{"compound": "ordered Sn0.5Ge0.5N", "space_group": "#187", "method": "rev-vdW-DF2", "remark": "doubtful", "mean Fermi velocity [10⁵ m/s]": 4.530}
{"compound": "delta-niobium nitride", "method": "PBE+SOC", "remark": "doubtful", "mean Fermi velocity [10⁵ m/s]": 8.106}
{"compound": "hcp Re", "space_group": "P63/mmc", "system": "-1.6% uniaxial strain along [1-100]", "method": "DFT-LDA", "remark": "doubtful", "mean Fermi velocity [10⁵ m/s]": 5.158}
{"compound": "ScBN2", "space_group": "#123", "method": "WC", "mean Fermi velocity [10⁵ m/s]": 4.552}
{"compound": "VPt3", "space_group": "Pm-3m", "method": "GGA-PBEsol", "remark": "doubtful", "mean Fermi velocity [10⁵ m/s]": 2.532}
{"compound": "α-tantalum hemicarbide", "space_group": "#164", "system": "-1% biaxial strain in the (0001) plane", "method": "GGA-PBEsol", "remark": "doubtful", "mean Fermi velocity [10⁵ m/s]": 3.976}
{"compound": "LiZnAuSn", "space_group": "#216", "method": "DFT-LDA", "remark": "doubtful", "mean Fermi velocity [10⁵ m/s]": 10.76}
{"compound": "CuAl", "space_group": "P4/mmm", "method": "GGA-PBE", "remark": "doubtful", "mean Fermi velocity [10⁵ m/s]": 8.836}